Computed values

r2SCAN gives MnScC$_2$ (P6$_3$/mmc) a field gradient Vzz (Sc) of -0.28 ×10²¹ V/m², a field gradient's asymmetry (Sc) of 0.65, a quadrupole coupling size (Sc) of 1.48 MHz, a highest NQR line (Sc) of 0.303 MHz, a field gradient Vzz (Mn) of 0.81 ×10²¹ V/m² and a field gradient's asymmetry (Mn) of 0.45.
r2SCAN gives TiNbSn (Cmcm) a field gradient Vzz (Ti) of -2.69 ×10²¹ V/m², a field gradient's asymmetry (Ti) of 0.74, a quadrupole coupling size (Ti) of 16.0 MHz, a highest NQR line (Ti) of 3.24 MHz, a field gradient Vzz (Nb) of 6.00 ×10²¹ V/m² and a field gradient's asymmetry (Nb) of 0.07.
r2SCAN predicts that Pd$_6$La$_2$GeB (R$\bar{3}$m) has a field gradient Vzz (La) of 0.37 ×10²¹ V/m², a field gradient's asymmetry (La) of 0.00, a quadrupole coupling size (La) of 1.87 MHz, a highest NQR line (La) of 0.400 MHz, a field gradient Vzz (Pd) of 10.4 ×10²¹ V/m² and a field gradient's asymmetry (Pd) of 0.52.
r²SCAN+rVV10 predicts that Ta3SBr4Cl3 (P3m1) has a field gradient Vzz (Ta) of -20.2 ×10²¹ V/m², a field gradient's asymmetry (Ta) of 0.08, a quadrupole coupling size (Ta) of 1545 MHz, a highest NQR line (Ta) of 331 MHz, a field gradient Vzz (S) of -1.23 ×10²¹ V/m² and a field gradient's asymmetry (S) of 0.00.